zinc-blende SiC, Au_C center
functional: G0W0 from r²SCAN + r²SCAN relaxation energies
remark: spin-orbit coupling matters here, and is left out; less sure for a partly filled d or f shell; not converged with the cell's size; not checked against measurements
(+/2+) thermodynamic transition level above the valence band edge: 1.81 eV